According to r²SCAN molecular dynamics, the recoil ejection of Br from the surface of hydroxylated monoclinic HfO2(001), with 7.6 bridging OH per nm², then modified (OH replaced by Br: 3.8 per nm²) (kick along the outward normal to the Br atom, which has 2 Br-Hf bonds to the surface and lies 0.87 Å below the highest atom, 1.06 nm² cell at 0 K, one trajectory after a recoil of 6.37 eV) (remark: the fragment may still share charge with the slab where its flight was stopped) has a strongest attractive force pulling the bromine atom back towards the surface of 2.29 eV/Å, a bromine height increase Δh at peak force of 0.84 Å, an emission angle with respect to the normal at the moment the bromine escapes the surface of 6 °, an E_kin,∥(Br) on clearing the surface of 0.01 eV, a slab kinetic energy as the Br atom clears the surface of 0.14 eV and a maximum slab-atom displacement d_max as the Br clears the surface of 0.82 Å.